First-principles data

r2SCAN ΔSCF on r2SCAN+rVV10 geometries gives a C atom (in C6H15O3Si; bonded to 2 H, O and C; one of 3 alike) of the adsorbed product of the step O-H* + Si(OEt)4 → O-Si(OEt)3* + EtOH on α-cristobalite SiO2(101) with 4.9 single silanols per nm² (coverage 0.61 per nm²) (remark: its lab check passed, but had no case like this; the product may have lower forms) a core-level C 1s binding energy (from the vacuum level of the adsorbate-free surface, calibrated to one measured line) of 292.20 eV.